Calculated properties

Crystal & Case & Functional & Remark & Result \\
\hline
non-crystalline SiO$_2$ with 4.1 surface OH groups per square nanometer & reaction O-H* + RuO4 → O-RuO3(OH)* at a full inhibitor layer of 1,2,4-triazole (bound by triazole + OH* → C2H2N3* + H2O; 3.4 per nm²), less one molecule per cell,, at a gas pressure of 10 Pa, in a 1.45 nm² simulation cell & transition-state theory on optB88-vdW//r2SCAN+rVV10 & not checked against measurements; one patch of a glass that a learned potential made; the product can fall back, so it assumes a further step that takes 1 s; the slab has a lower form; with estimated vibrations & log10 of the site-normalised net rate (s⁻¹) at 150 °C, parallel reactions not considered -20.7; log10 of the site-normalised net rate (s⁻¹) at 250 °C, parallel reactions not considered -19.1; log10 of the site-normalised net rate (s⁻¹) at 350 °C, parallel reactions not considered -17.9 \\
a-Si$_3$N$_4$ with 4.3 NH$_2$/nm² and 4.3 NH/nm² & reaction [C4H10O3Si]H* + MoO2Cl2 → [C4H10O3Si]MoO2Cl* + HCl at a full inhibitor layer of butyltrihydroxysilane (bound by Si(nBu)(OH)3 + NH2* → SiC4H11O3* + NH3; 3.4 per nm²), at a gas pressure of 10 Pa, in a 1.16 nm² simulation cell & transition-state theory on ωB97M-V//r2SCAN+rVV10 & not checked against measurements; an unconfirmed saddle; its edge-sharing tetrahedra may be unusually reactive; one patch of a glass that a learned potential made; the separated products may be too high; the slab has a lower form; with estimated vibrations & log10 of the site-normalised net rate (s⁻¹) at 250 °C, parallel reactions not considered -1.1; log10 of the site-normalised net rate (s⁻¹) at 400 °C, parallel reactions not considered -1.1; log10 of the site-normalised net rate (s⁻¹) at 550 °C, parallel reactions not considered -1.0 \\
non-crystalline HfO$_2$ with 6.7 surface OH groups per square nanometer & reaction [C3H7O]* + HfCp(NMe2)3 → NMe2* + [C3H7O]Hf(C5H5)(NMe2)2 (HfCp(NMe2)3 = (cyclopentadienyl)tris(dimethylamido)hafnium) at a full inhibitor layer of isopropanol (bound by iPrOH + OH* → C3H7O* + H2O; 5.0 per nm²), at a gas pressure of 10 Pa, in a 1.19 nm² simulation cell & transition-state theory on ωB97M-V//r2SCAN+rVV10 & not checked against measurements; from a constrained structure, not a true saddle; one patch of a glass that a learned potential made; the final products' energy is unknown; with estimated vibrations & log10 of the site-normalised net rate (s⁻¹) at 150 °C, parallel reactions not considered -53.8; log10 of the site-normalised net rate (s⁻¹) at 250 °C, parallel reactions not considered -44.9; log10 of the site-normalised net rate (s⁻¹) at 350 °C, parallel reactions not considered -38.8 \\
TiN (100), bare & reaction Ru(PhEt)(Et-chd) → Ru(PhEt)* + Et-chd* (Ru(PhEt)(Et-chd) = (1-ethyl-1,4-cyclohexadiene)(ethylbenzene)ruthenium) at a full inhibitor layer of bis(dimethylamino)dimethylsilane (bound by SiMe2(NMe2)2 → SiC4H12N* + C2H6N*; 1.1 per nm²), less one molecule per cell,, at a gas pressure of 10 Pa, in a 1.78 nm² simulation cell & transition-state theory on r2SCAN+rVV10 & not checked against measurements; a by-product's leaving isn't counted; from a constrained structure, not a true saddle; its electronic state is in doubt; with estimated vibrations & log10 of the site-normalised net rate (s⁻¹) at 150 °C, parallel reactions not considered 3.0; log10 of the site-normalised net rate (s⁻¹) at 250 °C, parallel reactions not considered 2.7; log10 of the site-normalised net rate (s⁻¹) at 350 °C, parallel reactions not considered 2.0 \\
bare Ru(0001) surface & reaction HfCp(NMe2)3 → C11H22HfN3* + H* (by C-H scission; HfCp(NMe2)3 = (cyclopentadienyl)tris(dimethylamido)hafnium) at a full inhibitor layer of 1-hexyne (bound by BuCCH → C6H9* + ½ H2; 6.3 per nm²), less one molecule per cell,, at a gas pressure of 10 Pa, in a 1.57 nm² simulation cell & transition-state theory on r2SCAN+rVV10 & not checked against measurements; from a constrained structure, not a true saddle; the final products' energy is unknown; with estimated vibrations & log10 of the site-normalised net rate (s⁻¹) at 150 °C, parallel reactions not considered -56.5; log10 of the site-normalised net rate (s⁻¹) at 250 °C, parallel reactions not considered -47.0; log10 of the site-normalised net rate (s⁻¹) at 350 °C, parallel reactions not considered -40.6 \\
bare W(110) surface & reaction Hf(OiPr)4 → C12H27HfO4* + H* (by C-H scission; Hf(OiPr)4 = tetraisopropoxohafnium) at a full inhibitor layer of aniline (bound by aniline → C6H6N* + ½ H2; 2.0 per nm²), at a gas pressure of 10 Pa, in a 1.48 nm² simulation cell & transition-state theory on r2SCAN+rVV10 & not checked against measurements; assumes that the H is carried off; no path to this product was searched; with estimated vibrations & log10 of the site-normalised net rate (s⁻¹) at 150 °C, parallel reactions not considered -4.0; log10 of the site-normalised net rate (s⁻¹) at 250 °C, parallel reactions not considered -0.8; log10 of the site-normalised net rate (s⁻¹) at 350 °C, parallel reactions not considered -0.1 \\
non-crystalline Al$_2$O$_3$ with 7.2 surface OH groups per square nanometer & reaction MoCl5 → MoCl4* + Cl* at a full inhibitor layer of 1,2,4-triazole (bound by triazole + OH* → C2H2N3* + H2O; 2.7 per nm²), at a gas pressure of 10 Pa, in a 1.11 nm² simulation cell & transition-state theory on r2SCAN+rVV10 & not checked against measurements; from a constrained structure, not a true saddle; one patch of a glass that a learned potential made; the product can fall back, so it assumes a further step that takes 1 s; the slab has a lower form; the top may be a constrained point on the way into the layer; with estimated vibrations & log10 of the site-normalised net rate (s⁻¹) at 250 °C, parallel reactions not considered -1.5; log10 of the site-normalised net rate (s⁻¹) at 400 °C, parallel reactions not considered -2.2; log10 of the site-normalised net rate (s⁻¹) at 550 °C, parallel reactions not considered -4.2 \\